DFT results

| Crystal | Functional | Remark | Transition-state B–H bond length for the bond being broken [Å] | ν‡ (magnitude of the imaginary frequency, fixed slab) [cm^-1] | net Bader charge of the adsorbate at the transition state [e] | Change in forward activation energy on including zero-point energy [eV] |
|---|---|---|---|---|---|---|
| dissociation of adsorbed BH3 into adsorbed BH2 and H on Ru(0001) | rev-vdW-DF2 | - | 2.18 | 324 | -0.25 | -0.10 |
| dissociation of adsorbed BH2N(CH3)2 into adsorbed BHN(CH3)2 and H on Mo(111) | rev-vdW-DF2 | - | 1.75 | 626 | -0.76 | -0.08 |
| H abstraction from adsorbed BHOC(CF3)(CHC(CF3)(O)), giving BOC(CF3)(CHC(CF3)(O))* + H*, on Rh(211) | rev-vdW-DF2 | - | 1.79 | 373 | -0.74 | -0.02 |
| H abstraction from adsorbed BHOC(CF3)(CHC(CF3)(O)), giving BOC(CF3)(CHC(CF3)(O))* + H*, on Ir(111) | rev-vdW-DF2 | the barrier may be too low, as DFT didn't follow the whole path | 1.60 | 250 | -0.70 | -0.16 |